Calculated properties

According to r2SCAN+rVV10, the band of the O-H stretch of hydrogen-bonded OH bonded to Si (9 modes per cell) at the reacting site before the step O-H* + MoO2Cl2 → O-MoO2Cl* + HCl on 4H-SiC(0001), with one OH on each top Si atom (1.0 nm² cell) (remark: an idealized termination) has a harmonic freq. (intensity-weighted avg.) of 3643 1/cm and a ν̃_harm with H replaced by ²H of 2652 1/cm.
At the PBEsol at r2SCAN's lattice level, V(Te)-H(i) in zinc blende cadmium telluride (F-43m) (charge +1, C2v symmetry, local vibrational mode: the highest of 3, an asymmetric Cd-H-Cd stretch) (remark: rough, as the stretch pulls hard on its neighbours) shows a harmonic mode frequency ω (64-site supercell, Brillouin zone sampled at one point) of 1080 1/cm.
According to GGA-PBEsol, the band of the wag of CH2 bonded to C and three Ru (one mode per cell) at the reacting site after the step ZnEt2 → ZnEt* + Et* on uncovered (0001) face of ruthenium (1.0 nm² cell) (remark: such values missed their lab check in r2SCAN+rVV10; the product may have lower forms) has a harmonic vibrational frequency of 1432 1/cm.
According to r2SCAN+rVV10, the band of the bend of SiH bonded to two Si and Sn (the lower in wavenumber of 2 such; one mode per cell) at the reacting site before the step H* + H* → H2(g) (at neighbouring atoms of two dimers in one row (Si-H and Sn-H)) on hydrogen-covered 2×1 silicon (001) surface (2.4 nm² cell) has a harmonic vibrational frequency of 577 1/cm and a ν̃_harm with H replaced by ²H of 428 1/cm.
At the GGA-PBEsol level, the band of the Si-N stretch of NH2 bonded to Si (one mode per cell) at the reacting site after the step N-H* + SiMe3Cl → N-SiMe2Cl* + CH4 on NH2/NH-terminated β-Si3N4(0001) (6.0 NH2 nm⁻², 6.0 NH nm⁻²) (1.5 nm² cell) (remark: such values missed their lab check in r2SCAN+rVV10; the product may have lower forms) shows a harmonic vibrational frequency of 838 1/cm.
At the RPBE at r2SCAN's lattice level, C(P)-Se(P) in zinc blende indium(III) phosphide (F-43m) (charge 0, Cs symmetry, local vibrational mode: the 3rd highest of 3, mainly a stretch of In-C) shows a harmonic mode frequency ω (64-site supercell, Brillouin zone sampled at one point) of 505 1/cm.
At the r²SCAN level, C(O)-Y(Hf) in ferroelectric orthorhombic hafnia (charge +1, at a 3-fold site of O, C1 symmetry, local vibrational mode: the only one) (remark: its lab check passed, but had no case like this) shows a harmonic frequency of 941 1/cm and a harmonic vibrational wavenumber after ¹²C → ¹³C isotopic substitution of the defect's C of 911 1/cm.
According to HSE06 at r2SCAN's lattice, N(O)-V(La) in hexagonal lanthana (P-3m1) (charge +2, at a 4-fold site of O, C1 symmetry, local vibrational mode: the 3rd highest of 3) (remark: its lab check passed, but had no case like this) has a harmonic frequency of 853 1/cm.
According to GGA-PBEsol, the band of the O-H stretch of weakly hydrogen-bonded OH bonded to Si (one mode per cell) at the reacting site before the step O-Ru(C5H5)(CO)2* + H2O → O-Ru(OH)(CO)2* + CpH (earlier: RuCpEt(CO)2 binds at O-H and loses Et as C2H6) on α-cristobalite SiO2(101) with 4.9 single silanols per nm² (1.6 nm² cell) (remark: such values missed their lab check in r2SCAN+rVV10) has a harmonic vibrational frequency of 3686 1/cm.
At the r2SCAN+rVV10 level, the band of the twist of CH2 bonded to C and N (mixed with the rock of CH3 bonded to C; 4 modes per cell) at the reacting site after the step Hf(NEtMe)4 → Hf(NEtMe)3* + NEtMe* on clean Ge(100)-p(2×2) with buckled dimers (1.3 nm² cell) (remark: the product may have lower forms) shows a harmonic freq. (intensity-weighted avg.) of 1319 1/cm.
According to rev-vdW-DF2, the band of the antisymmetric C-H stretch of CH2 bonded to C and three Mo (one mode per cell) at the reacting site before the step Et* → CH2=CH2* + H* (earlier: Et is adsorbed alone) on uncovered (110) face of molybdenum (1.1 nm² cell) (remark: such values missed their lab check in r2SCAN+rVV10) has a harmonic vibrational frequency of 2592 1/cm.
At the GGA-PBEsol level, the band of the Si-N stretch of N bonded to two C and Si (one mode per cell) at the reacting site before the step O-H* + O-SiMe2(NMe2)* → (O)2SiMe2* + HNMe2 (earlier: SiMe2(NMe2)2 binds at O-H and loses NMe2 as HNMe2) on hydroxyl-terminated α-Al2O3(0001) (15.3 μ-OH/nm²) (1.4 nm² cell) (remark: such values missed their lab check in r2SCAN+rVV10; less sure, as it couples to atoms that were held) shows a harmonic vibrational frequency of 601 1/cm.